When Fe2WCSn (space group P4/mmm) (+2% biaxial strain in the (001) plane, other dimensions held) is calculated with DFT-HSE06, the computed band gap is 0.00 eV. We ran DFT-HSE06 on TlRhRuTi (space group F4̄3m, No. 216) and found that its computed band gap is 0.00 eV. We ran GW (G0W0 from r2SCAN) on La2Te2S (space group R-3m) and found that its computed band gap is 2.03 eV. When PbAuPdZr (space group F4̄3m, No. 216) is calculated with DFT-PBEsol, the computed band gap is 0.00 eV. We ran DFT-HSE06 on TlRb₂PO₄ (space group Imm2, No. 44) and found that its computed band gap is 5.08 eV. We ran HSEsol on silver gallium oxide (space group Pna2₁, No. 33) and found that its computed band gap is 1.74 eV. In experiments on AgGaO2 (Pna21), the band gap is 2.18 eV (β, cristobalite structure). We ran DFT-PBEsol on SrBa₂Li₃AsSb₂ (space group Amm2, No. 38) and found that its computed band gap is 0.78 eV. We ran DFT (LDA) on Y4Si5Ge (space group C2/m) (+1% uniaxial strain along [001]) and found that its computed band gap is 0.00 eV.